With HSE06 on r2SCAN geometries, we obtain for an H atom (neighbours Zn at 1.66 Å (which has 4 O), Zn at 1.91 Å (4 O), In at 2.35 Å (4 O); nearest O at 2.60 and 2.82 Å) at an O vacancy holding one H (charge 0; as H on metal; the missing O was bonded to 2 In and 1 Zn; nearest metals In at 2.1 Å, In at 2.2 Å, Zn at 2.8 Å, In at 3.5 Å and Zn at 3.7 Å) in indium zinc oxide (amorphous, 2 In per 1 Zn) (remark: not checked against measurements; a learned potential made the glass; it may ionize in a larger cell; this form is never the stable one in HSE06) a ¹H a_iso of 27.4 MHz, a smallest-magnitude eigenvalue of the ¹H hyperfine matrix of 25.0 MHz, an intermediate-magnitude principal value of the ¹H hyperfine tensor of 25.7 MHz and a largest-magnitude eigenvalue of the ¹H hyperfine matrix of 31.6 MHz. With ωB97M-V/SMD//B3LYP-D4, we obtain for the intermediate in the aqueous cleavage of the Hf-O bond of Hf(OH)3-OHf(OH)3 (a cluster model of HfO2) by HF (6 further explicit waters, etchant at 1 mol/L, a path on which the metal first binds the new group; at this point: with the bond whole and a new group other than water on the metal) a Wiberg bond order between the central Hf and the leaving O of 0.48, an IAO atomic charge at the Hf centre of 1.78 e, an IAO charge q(O) of the leaving atom of -0.81 e and a WBI of the newly formed Hf–F bond of 0.67. Calculations on Mo(C6H6)2 adsorbed on Mo(321) precovered with 10.8 H per nm² (1.67 nm² cell) with rev-vdW-DF2 (remark: an adsorbate's ring lies on the surface, and has nearly left its metal) yield a nearest-neighbor distance from adsorbate Mo to surface Mo of 2.68 Å, a closest C(ads)–Mo(surf) contact of 2.18 Å, a d_max(C-C) within the adsorbate of 1.50 Å and a d_max(Mo-C) within the adsorbate of 2.61 Å. With rev-vdW-DF2, we obtain for HCOOH adsorbed on Ir(111) precovered with 1.9 acac per nm² (1.61 nm² cell, acac: acetylacetonate) a net Bader charge of the adsorbate of -0.01 e, a ΔΦ_ads of -0.14 eV and an upper end of the adsorbate's harmonic vibrational spectrum of 2934 cm-1. Calculations on a vacancy–B defect pair (VMg–BMg) in B1 MgO (charge -1, atom: B with 3 O at 1.39 to 1.46 Å and 2 Mg at 2.39 Å, part of the defect) with r2SCAN ΔSCF (remark: such values missed their lab check, which had only other elements) yield a B 1s core-level shift with respect to B_Mg in the +1 charge state of -1.22 eV, a B 1s BE shift due to initial-state effects, relative to the B-on-Mg defect at q = +1 of -1.28 eV and a final-state screening term in ΔE_B(B 1s) relative to B_Mg(q = +1) of 0.06 eV. Calculations on an In atom (bonded to 6 O; 3.77 Å from the defect) at an O vacancy (charge 0; the missing O was bonded to 2 Ga and 1 Zn; nearest metals Ga at 1.3 Å, Zn at 1.9 Å, Ga at 2.7 Å, Zn at 2.8 Å and In at 3.4 Å) in amorphous multicomponent oxide with In, Ga and Zn cations in a mole ratio of 2:1:2 with r²SCAN (remark: not checked against measurements; a learned potential made the glass; includes a lasting rearrangement of the glass; with the core hole its sign may differ) yield an In 1s binding energy shift in the initial-state approximation, relative to the In mean in the pristine film of -0.14 eV and a defect-induced initial-state shift in the In 1s binding energy of the same atom of 0.51 eV. With RPBE//r2SCAN+rVV10, we obtain for the ligand transfer F* + BCl3 → Cl* + BFCl2, which hands Cl to a top Mg atom (originally bonded to 5 F; already with 1 Cl in place of as many F) on MgF2(110) surface (in-plane supercell area: 1.58 nm2) (remark: r2SCAN+rVV10 missed its lab check on barriers; a lower path may exist) an intrinsic activation energy (relative to the adsorbed reactant) of 0.83 eV, a transition state energy with respect to the separated reactants of 1.04 eV and an E_a,rev (from the adsorbed products) of 0.25 eV. Calculations on the vapor-phase ligand metathesis of TiH3I with BH3 giving TiH4 and BH2I with PBE0-D3(BJ)//ωB97X-D3(BJ) (remark: not checked against measurements) yield a ΔH_r(T = 298 K) of 121.1 kJ mol⁻¹. With LAK on r2SCAN geometries, we obtain for a Zn atom (bonded to 4 O; 3.20 Å from the defect) at an O vacancy (charge 0; the missing O was bonded to 4 Zn; nearest metals Zn at 1.7 Å, Zn at 1.7 Å, Zn at 1.8 Å, Zn at 2.4 Å and Zn at 3.2 Å) in indium zinc oxide (amorphous, 1 In per 5 Zn) (remark: such values missed their lab check; a learned potential made the glass) a C_Q(⁶⁷Zn) of 17.1 MHz. Calculations on B trapped at a vacancy of Zr in ZrN [Fm-3m] (B next to 3 N, including the vacancy's formation, B taken from B2H6 with release of H2, removed Zr referred to the pure element) with r2SCAN+rVV10 on rescaled r2SCAN geometries (remark: not checked against measurements) yield a solution energy E_sol excluding zero-point energy of 4.98 eV and a solution energy E_sol with r²SCAN ZPE of 4.67 eV. Calculations on SiH2Cl2* → SiHCl2* + H* on I-precovered, Si-terminated NbSi2(10-12) (5.2 I/nm²) (periodic surface cell of 1.53 square nanometres) with harmonic transition-state theory on optB88-vdW//rev-vdW-DF2 (remark: the same calculation in rev-vdW-DF2 missed its lab check on clean surfaces' barriers; the layer rearranges into a higher form than its reference, and a lower one may exist; the barrier may be far too high, as the top wasn't joined to the reactant; any barrier to entering the layer is left out; no saddle, as the path falls straight to the products) yield a log10 of the reactive sticking coefficient at 300 °C, neglecting site blocking by the layer of -3.4. Calculations on an O atom (bonded to 4 In at 2.13 to 2.27 Å) in indium gallium oxide (amorphous, 2 In per 1 Ga) (quenched structure 7, no defects) with HSE06 on r2SCAN geometries (remark: such values missed their lab check; a learned potential made the glass) yield a ¹⁷O QCC (C_Q) of -1.62 MHz.